DFT results

HfTa4N4 in I4/m | SG4 | theoretical energy band gap: 0.00 eV
orthorhombic GaAl3BAs5 (010) in Imm2, 7.7 Å film | DFT-HSE06 | theoretical energy band gap: 1.16 eV
K2CaBr4, (100)-oriented slab, about 12 Å thick (on the ordered crystal's own axes) | DFT (LDA) | theoretical energy band gap: 4.11 eV
monoclinic Hf2Ti2Se7Te in Pm | r2SCAN+D3(BJ) | theoretical energy band gap: 0.00 eV
Y2Sc2CSb2 in I4/mmm, (100) surface, 4.4 Å film | DFT-PBEsol | theoretical energy band gap: 0.00 eV
rhombohedral Y4SeS2 (11-20) in R-3m, 5.8 Å film | DFT-HSE06 | theoretical energy band gap: 0.00 eV
InAlSbAs in P3m1, (11-20) surface, 13.0 Å film | DFT-HSE06 | theoretical energy band gap: 1.40 eV
hexagonal TaNiGa (10-10) in P-62m, 5.4 Å film | DFT-HSE06 | theoretical energy band gap: 0.00 eV
monoclinic CoTeBr in C2/m | DFT-HSE06 | theoretical energy band gap: 1.34 eV
rhombohedral InGa4PAs4 (11-20) in R3m, 4.0 Å film | DFT-PBEsol | theoretical energy band gap: 1.55 eV
Rb2NaLaF6 in I4/m, (100) surface, 6.3 Å film | HISS | theoretical energy band gap: 8.18 eV
tetragonal Sc2RuCo in P4/mmm | DFT-HSE06 | theoretical energy band gap: 0.00 eV
trigonal Ta2Nb in P-3m1 | PBEsol+DMFT | theoretical energy band gap: 0.00 eV
hexagonal CoNiAs (10-10) in P-62m, 20.8 Å film | DFT-r2SCAN | theoretical energy band gap: 0.00 eV
tetragonal TiCo2Al3 (110) in P4/mmm, 9.9 Å film | DFT-HSE06 | theoretical energy band gap: 0.00 eV
monoclinic Sr2NiGe2 (010) in C2/m, 8.6 Å film | DFT-HSE06 | theoretical energy band gap: 0.00 eV